First-principles data

[AM05] tantalum niobium titanium silicide (TaNbTiSi₆) (space group P2, monoclinic): V/N = 14 A^3/atom
[r2SCAN] K₂SnHfTe₂Se₂ (space group P2/m, monoclinic): V/N = 32 A^3/atom
[r2SCAN] titanium silicide (Ti₂Si) (space group I4/mcm, tetragonal): V/N = 15 A^3/atom
[vdW-DF] Sc₂CS (space group R3m, rhombohedral), +2% (0001) biaxial strain: V/N = 17 A^3/atom